When gaseous ZnMe(OMe) (name: methoxo(methyl)zinc) is calculated with CCSD(T)//ωB97X-D3(BJ) (remark: not checked against measurements), the vertical ionization energy is 9.61 eV and the IE_ad is 9.24 eV.
When one Ne atom in normal-density amorphous SiO2 generated by bond switching is calculated with r2SCAN on r2SCAN+rVV10 geometries (remark: not checked against measurements; the glass is a bond-switching model), the solution energy at the most stable site (relative to the free gas, negative if bound, median of 5 cells) is -0.07 eV.
When a P atom (bonded to 3 Ru of the surface) of reacted PCl3 (split into P (on Ru) and 3 × Cl (on Ru)) on clean Ru(0001) (at a coverage of 0.99/nm²) is calculated with RPBE ΔSCF on r2SCAN+rVV10 geometries (remark: not checked against measurements; other products may be lower), the phosphorus 2p3/2 core-electron binding energy shift (ΔCEBE) from P bonded to 3 Cl in gaseous PCl3, after addition of the work function of the surface without adsorbate is -6.50 eV.
We ran rev-vdW-DF2 on O3 on the bare cobalt (0001) surface (not dissociated, surface concentration 1.19E14 cm-2) (remark: the same calculation in r2SCAN+rVV10 missed its lab check; at best metastable, as a reacted form is lower in r2SCAN+rVV10) and found that its adsorption energy, defined as E(adsorbate/surface) − E(surface) − E(free adsorbate) is -2.76 eV.